Calculations on Mn₂SeSO₈ [Amm2, #38] (ferromagnetically ordered) with PBEsol+U yield a total magnetic moment per atom of 0.83 μB per atom.